DFT results

fcc Al Σ9 (221)[11̄0] symmetrical tilt grain boundary with Cu impurity, substitutional at the most open Al site, one solute per 0.96 nm² by r2SCAN (remark: this method missed its lab check) => solute segregation energy, referenced to a substitutional site in bulk Al (negative values favour segregation) -0.14 eV